Crystal	Symmetry	Functional	Bulk elastic modulus [GPa]
MoWB2	I41md	MACE-MPA-0 (machine-learned potential)	398